With r2SCAN, we obtain for Mg2Ti3O8 (P63mc, hexagonal) a ρ of 3.76 g/cm³, an energy above the convex hull of competing phases of 48 meV per atom and an atomization energy per atom of 6.31 eV/atom.
With r2SCAN, against HSE06's band edges, we obtain for P on S's site in MgZnS2 (Pna21) an EC − ED of 3.15 eV, an acceptor ionisation energy (EA − EV) of 1.53 eV, a depth of the defect's deepest level from the nearer band edge of 1.53 eV, an acceptor-related photoluminescence band maximum ħω_max of 2.02 eV and a classical capture barrier height in the configuration coordinate diagram of 2.16 eV.